{"compound": "gaseous FeOCl⁻", "system": "quintet, anion of: chlorooxoiron", "method": "ωB97X-D3(BJ)", "Fe-O distance [Å]": 1.663, "Fe-Cl distance [Å]": 2.278, "Cl-Fe-O angle [degrees]": 180}